crystal & space group & case & functional & remark & result \\
\hline
m-hafnium oxide & - & interstitial O, overall spin moment 0 μB when the defect charge is 0, 1 μB when it is -1 & DFT-r2SCAN & a lower electronic state was found; one charge is never the lowest (negative U); one vibration describes it poorly; from an extrapolated curve; such values missed their lab check & Huang–Rhys factor S for relaxation in charge state -1 from the geometry of charge state 0 130 \\
alpha-quartz silica & P3$_{2}$21 & P incorporated on the Si sublattice, total magnetic moment 1 μB for q = 0 and 0 μB for q = -1, metastable configuration at q = 0 & DFT-r2SCAN & one charge is never the lowest (negative U); one vibration describes it poorly; such values missed their lab check & Huang–Rhys factor S for relaxation in charge state 0 from the geometry of charge state -1 67; ħω_eff, charge state q = 0, along the 0/-1 configuration coordinate 44 meV; Huang–Rhys factor S for relaxation in charge state -1 from the geometry of charge state 0 44; ħω_eff, charge state q = -1, along the 0/-1 configuration coordinate 48 meV; emission FWHM at 0 K for hole capture in charge state -1 0.53 eV \\
diamond cubic silicon & - & S–Cl defect pair (S$_\text{Si}$–Cl$_\text{i}$), overall spin moment 0 μB when the defect charge is +1, 1 μB when it is 0 & DD-r2SCAN & it has rearranged away from the named sites; one vibration describes it poorly; from an extrapolated curve; such values missed their lab check & Huang–Rhys factor S for relaxation in charge state 0 from the geometry of charge state +1 23 \\
α-alumina & - & Se incorporated on the O sublattice, overall spin moment 0 μB when the defect charge is +2, 1 μB when it is +1 & DD-r2SCAN & one charge is never the lowest (negative U); a lower electronic state was found; one vibration describes it poorly; such values missed their lab check & Huang–Rhys factor S for relaxation in charge state +2 from the geometry of charge state +1 60; ħω_eff, charge state q = +2, along the +2/+1 configuration coordinate 38 meV; Huang–Rhys factor S for relaxation in charge state +1 from the geometry of charge state +2 96; ħω_eff, charge state q = +1, along the +2/+1 configuration coordinate 27 meV; emission bandwidth at 0 K for electron capture by a center of charge +2 0.70 eV \\
α-gallium nitride & - & interstitial Ga, overall spin moment 1 μB when the defect charge is +2, 0 μB when it is +1 & DFT-r2SCAN & one vibration describes it poorly; such values missed their lab check & Huang–Rhys factor S for relaxation in charge state +2 from the geometry of charge state +1 41; ħω_eff, charge state q = +2, along the +2/+1 configuration coordinate 20 meV; Huang–Rhys factor S for relaxation in charge state +1 from the geometry of charge state +2 34; ħω_eff, charge state q = +1, along the +2/+1 configuration coordinate 19 meV; emission FWHM at 0 K for hole capture in charge state +1 0.34 eV \\
β-silicon nitride & - & P incorporated on the N sublattice, N site type: 3 × Si at mean 1.74 Å, spin polarization 1 μB at q = +1 and 0 μB at q = 0, metastable minimum used for q = +1 & DFT-r2SCAN & one charge is never the lowest (negative U); one vibration describes it poorly; from an extrapolated curve; such values missed their lab check & Huang–Rhys factor S for relaxation in charge state +1 from the geometry of charge state 0 29 \\